* Ga4AlN5 in I-4: HISS mean electron effective mass 0.26 m_e
* K2SnHfTe2Se2 in P2/m, #10: mBJ (remark: doubtful) mean electron effective mass 0.75 m_e
* Cs2HgSnSe4 in I-4, #82: GGA-PBEsol mean electron effective mass 0.28 m_e
* PbGe3Se2Te2 in Cm: HISS mean electron effective mass 0.21 m_e
* MgCd3SeTeS2 in Amm2, #38: BEEF-vdW mean electron effective mass 0.12 m_e
* LaCN2I in P2_1/m, #11: r2SCAN+rVV10 mean electron effective mass 1.47 m_e
* Ba2ScAuO4 in P4/mmm, #123: r2SCAN+D3(BJ)-ATM mean electron effective mass 1.09 m_e
* Li4HF3 in Pm-3m, #221: PBEsol+D3(BJ) mean electron effective mass 1.27 m_e